Calculated properties

Calculations on O3 adsorbed on bare TiN(100) (coverage 0.86 per nm², intact) with rev-vdW-DF2 (remark: at best metastable, as a reacted form is lower in r2SCAN+rVV10) yield a d$_{min}$(O_ads-Ti_surf) of 1.89 angstrom. With r2SCAN+rVV10, we obtain for iPrOH adsorbed on hydroxylated anatase TiO2(001), with 4.7 terminal OH per nm² (molecular adsorption, coverage 0.78 nm⁻²) (remark: the real surface's reconstruction is left out) a d$_{min}$(O_ads-Ti_surf) of 2.16 angstrom and a largest C-O bond length change upon adsorption of 0.038 angstrom.